Simulation summary

Q: What does HSE06 give for Hf6CSb in R-3?
A: The computed band gap Eg is 0.00 eV.